WMoSeTe3 in P3m1, Bi substituting for W, 1 in 4 by PET-OMat-S (machine-learned potential) (remark: doubtful: it includes the strain energy of another functional's geometry) -> energy of substitution 2.8 eV
L10 PdPt by GGA-PBEsol -> alloy formation energy referenced to the Fm$\bar{3}$m phases of platinum and palladium -27.27 meV/atom
sodium bismuth oxide (NaBiO$_{2}$) in C2/c, no. 15, (001) slab, 4.8 Å film by HSE -> computed smallest valence-to-conduction band gap at the same k-point 3.484 eV
WGeSi(110) surface in I4mm, no. 107, 11.6 Å film by GGA-PBE -> mean nearest-neighbour distance 2.568 angstrom, film thickness measured between the outermost atomic centers 9.712 angstrom, shortest nearest-neighbor distance 2.495 angstrom